aqueous-phase [CoBr(H2O)5]2+, octahedral, spin multiplicity 1 / B3LYP-D4/C-PCM with no outer waters (remark: a species may have a lower form) / internuclear distance of the Co–Br bond 2.375 Å / length of the shortest Co–OH₂ bond 1.920 Å / longest Co–O(H2O) bond 1.975 Å